Simulation summary

Calculations on NbBSi2 [R3m] with DFT (PBEsol) yield a crystallographic density Dx of 4.872 g/cm³, an average nearest-neighbor distance ⟨dNN⟩ of 2.286 Å, a lattice parameter along the a axis of 3.120 Å, a lattice parameter c of 19.39 Å and an avg. 1NN shell distance (Si site) of 2.756 Å.
Calculations on Cl₃CsPb [No. 140] with optB86b-vdW (remark: doubtful: it includes the strain energy of another functional's geometry) yield a total-energy difference E − E_Pm3̄m of -14.42 meV per atom.
With r2SCAN meta-GGA, we obtain for AgSn [No. 194] a crystallographic density Dx of 8.124 g/cm³, an average nearest-neighbor distance ⟨dNN⟩ of 2.836 Å, a lattice parameter along the a axis of 4.383 Å and an avg. NN distance at the Ag site (8 neighbors) of 2.862 Å.
Calculations on alpha-OSn with rev-vdW-DF2 yield a crystallographic density Dx of 6.243 g/cm³, an average nearest-neighbor distance ⟨dNN⟩ of 2.246 Å, a lattice parameter along the a axis of 3.846 Å, a lattice parameter c of 4.845 Å and an avg. NN distance at the Sn site (4 neighbors) of 2.246 Å. As measured, OSn (P4/nmm) has a density of 6.45 g/cm³ (tP4) and a = 3.796 Å (litharge type (B10)).
Calculations on Ba4Y2Mn7O15 [Cmmm] with PBE+U yield a cell volume per atom of 14.8 Å3/atom.
Calculations on HfN₇Ti₆ [No. 139] (biaxial ε∥ = +2%, (001) plane) with r2SCAN meta-GGA yield a cell volume per atom of 10.2 Å3/atom.
With MACE-MPA-0 (machine-learned potential), we obtain for IrSi₄Ta₃ [No. 6] (remark: doubtful: it relaxed to a cell whose proportions differ from the given one's by over 8%) a min. optical phonon freq. at Γ (imag. as negative) of 42.21 cm^-1.
Calculations on CoNiGeSi [Pmc21] (+1.5% uniaxial strain along [010]) with DFT (PBEsol) yield a longest Ni bond length in the first coordination shell of 2.774 Å and an avg. transverse strain εT of -0.545 %.
Calculations on MoReS4 [Cm] with MACE-MPA-0 (machine-learned potential) (remark: doubtful: it includes the strain energy of another functional's geometry) yield a ΔEf of -0.63 eV per atom.
Calculations on MnSe [No. 194] with revPBE (remark: not the ground state; doubtful) yield a density of electronic states g(E) within roughly 0.2 eV on either side of the Fermi level of 0.723 states/eV per atom and a mean carrier speed at the Fermi energy of 4.001 10⁵ m/s.
Calculations on ordered WS₁.₇₅Se₀.₂₅ [No. 156] (-3% [112̄0] uniaxial strain) with optB88-vdW (remark: doubtful) yield an electron effective mass m* of 0.58 m0.
Calculations on FeLa₂O₆Sc [No. 123] (under 3 GPa) with DFT-LDA (remark: doubtful) yield a largest atomic spin magnetic moment of 1.984 μ_B.
Calculations on CSi [No. 160] with DFT (PBEsol) yield a density of electronic states g(E) within roughly 0.2 eV on either side of the Fermi level of 0.122 states/eV per atom.
With GW (G₀W₀@PBEsol), we obtain for GeLi₂O₄Zn [No. 12] a theoretical energy gap of 4.85 eV.
Calculations on NaLi2F3 [P2/m] with DFT (PBEsol) yield a min. optical phonon freq. at Γ (imag. as negative) of -54.61 cm^-1.
Calculations on ordered AlP₀.₂₅As₀.₇₅ [No. 25] with DFT (PBEsol) yield a lattice parameter along the a axis of 3.979 Å, a cell parameter along the b axis of 7.960 Å, a lattice parameter c of 5.627 Å, a crystallographic density Dx of 3.388 g/cm³ and an average nearest-neighbor distance ⟨dNN⟩ of 2.417 Å.
With DFT-LDA, we obtain for S₂Se₂SnV [No. 156] (biaxial ε∥ = -1.6%, (0001) plane) a cell volume per atom of 20.3 Å3/atom.
Calculations on GePt₆Si₂ [No. 174] with DFT (PBEsol) yield a density of electronic states g(E) within roughly 0.2 eV on either side of the Fermi level of 0.198 states/eV per atom.
Calculations on ordered MoS₀.₅SeTe₀.₅ [No. 6] (-3% [010] uniaxial strain) with PET-OMat-S+D3(BJ) (machine-learned potential) yield a strain-induced change in total energy of 9.386 meV per atom and a stress along the uniaxial loading direction (positive for tension) of -5.152 GPa.
Calculations on GaAlSb2 [Pmc21] with MACE-MPA-0 (machine-learned potential) yield a cell volume per atom of 29.8 Å3/atom.
With PET-OMAD-S (machine-learned potential), we obtain for Ga3AlN4 [Cm] (-2.4% uniaxial strain along [001]) a strain-induced change in total energy of 5.579 meV per atom and a stress along the uniaxial loading direction (positive for tension) of -6.587 GPa.
With HSE06 hybrid DFT, we obtain for ScAlN2 [P3m1] a theoretical energy gap of 4.17 eV.
Calculations on α-quartz SiO2 [P3221] with mBJ yield an electron effective mass m* of 0.57 m0. As measured, SiO2 (amorphous) has an electron mass of 0.5 m_e (film, tunnelling effective mass, thermally grown thin oxide, Fowler-Nordheim tunnelling).
Calculations on BiSbSe3 [C2/m] with PET-OMat-S+D3(BJ) (machine-learned potential) yield a ΔEf of -0.34 eV per atom.
With TPSS, we obtain for Al₂NP [No. 164] a density of electronic states g(E) within roughly 0.2 eV on either side of the Fermi level of 0.298 states/eV per atom and a mean carrier speed at the Fermi energy of 9.791 10⁵ m/s.
With DFT (PBEsol), we obtain for TiMoVN3 [Imm2] a ΔEf of -1.16 eV per atom.
Calculations on a 2D slab of Bi₃ScSe₃Te₃ with r2SCAN meta-GGA (remark: doubtful) yield an EA of 5.04 eV.
Calculations on PtSn₄ [No. 68] (+1.5% [001] uniaxial strain) with r2SCAN meta-GGA yield a density of electronic states g(E) within roughly 0.2 eV on either side of the Fermi level of 0.278 states/eV per atom.
With WC, we obtain for Cl₂IK₃ [No. 187] (under 4 GPa) a hole conductivity effective mass (directional harmonic mean) of 0.772 m0.
With DFT (PBEsol), we obtain for Cu2CN2 [I4/mmm] (-1.5% biaxial strain in the (100) plane) a cell volume per atom of 11.8 Å3/atom.
With DFT (PBEsol), we obtain for GaO₃Sc [No. 161] (-3% [0001] uniaxial strain) (remark: doubtful) a hole conductivity effective mass (directional harmonic mean) of 0.969 m0.
Calculations on Al₂Ga₄P₅Sb [No. 6] with GFN1-xTB (tight binding) (remark: without LO-TO splitting) yield a highest-frequency Γ mode without LO–TO splitting of 417 cm^-1.